DFT results

Calculations on a single copper impurity atom in ScTi4N4 (space group C2/m) with r2SCAN meta-GGA yield an enthalpy of dissolution per Cu atom of 3.06 eV, a solution enthalpy ΔH_sol of Cu at the solid solubility limit of 3.14 eV, a volume change per Cu solute atom of 9.2 Å^3 and a ΔH_sol(saturation) − ΔH_sol(elemental reference) of 0.07 eV.
Calculations on a dilute Cu solute in Ti3N2 (space group C2/m) with r2SCAN meta-GGA yield an enthalpy of dissolution per Cu atom of 2.72 eV, a solution enthalpy ΔH_sol of Cu at the solid solubility limit of 2.74 eV, a volume change per Cu solute atom of 0.3 Å^3 and a ΔH_sol(saturation) − ΔH_sol(elemental reference) of 0.02 eV.
With r2SCAN meta-GGA, we obtain for a single copper impurity atom in TaW2Mo (space group C2/m) an enthalpy of dissolution per Cu atom of 1.73 eV, a solution enthalpy ΔH_sol of Cu at the solid solubility limit of 1.73 eV, a volume change per Cu solute atom of -2.2 Å^3 and a ΔH_sol(saturation) − ΔH_sol(elemental reference) of 0.00 eV.
With r2SCAN meta-GGA, we obtain for a single copper impurity atom in Zr3C2 (space group Fddd) an enthalpy of dissolution per Cu atom of 2.05 eV, a solution enthalpy ΔH_sol of Cu at the solid solubility limit of 2.42 eV, a volume change per Cu solute atom of 10.3 Å^3 and a ΔH_sol(saturation) − ΔH_sol(elemental reference) of 0.37 eV.
Calculations on a single copper impurity atom in Ta5CN4 (space group P63/mmc) with r2SCAN meta-GGA yield an enthalpy of dissolution per Cu atom of 1.89 eV, a solution enthalpy ΔH_sol of Cu at the solid solubility limit of 1.89 eV, a volume change per Cu solute atom of -1.0 Å^3 and a ΔH_sol(saturation) − ΔH_sol(elemental reference) of 0.00 eV.
With r2SCAN meta-GGA, we obtain for a single copper impurity atom in TiTa2C2 (space group R-3m) an enthalpy of dissolution per Cu atom of 2.89 eV, a solution enthalpy ΔH_sol of Cu at the solid solubility limit of 2.89 eV, a volume change per Cu solute atom of -2.9 Å^3 and a ΔH_sol(saturation) − ΔH_sol(elemental reference) of 0.00 eV.